Simulation summary

AlCuAgSc [F-43m, #216]; SCAN; formation energy per atom: -0.43 eV/atom
AlPdNiSrSi [Pma2, #28]; MACE-MPA-0 (machine-learned potential) (remark: without LO-TO splitting); maximum zone-center phonon frequency (no LO-TO splitting): 276 cm⁻¹
C₆H₁₂N₂PdS₄ [P-1, #2], (100)-plane biaxial strain: -3%; LDA; calculated electronic band gap: 2.09 eV
W₂ZnLa₂Pb₂O₁₂ [R-3, #148]; HSE03; calculated direct band gap: 3.883 eV
Ni₂Co₄Fe₂Mn [P3m1, #156]; rVV10 (remark: doubtful: it includes the strain energy of another functional's geometry); formation energy per atom: 0.08 eV/atom
VNb₆TaC₄ [P3m1, #156]; HSE06; formation energy per atom: -0.66 eV/atom
Ca₃SeO₆ [R-3, #148]; r2SCAN; formation energy per atom: -2.39 eV/atom
PbCd₄Te₅ [R-3m, #166]; r2SCAN; volume per atom: 29.3 Å^3/atom
TaCoPt2Al4 [P4/mmm], on the lattice of TaCoNi2Al4; r2SCAN; magnetization M: 0.11 μB/atom
HfK₂Br₅I [I4mm, #107]; LDA; calculated direct band gap: 2.511 eV
BiIn [P4/mmm, #123], at 1 GPa; r2SCAN; DOS near EF (about ±0.2 eV): 0.547 states/eV per atom
PtZrS₄ [P2/m, #10], -0.5% [001] uniaxial strain; rSCAN; electron effective mass m*: 0.45 m0